Computed values

one Cl guest atom on suspended monolayer graphene with a V2 vacancy in which the 4 rim carbons are replaced by N | HSE06-D3(BJ) on r²SCAN+rVV10 geometries (remark: r2SCAN+rVV10 missed the one such barrier measured; a lower site may be missing; the atom probably desorbs more easily than it passes; partly strain, at r2SCAN+rVV10's lattice constant) | barrier to pass through the sheet from where it lands: 3.29 eV
isolated Pb atom on a suspended pristine 1T-PtS2 monolayer | HSE06+rVV10 on r²SCAN+rVV10 geometries (remark: not checked against measurements) | barrier to pass through the sheet from where it lands: 3.65 eV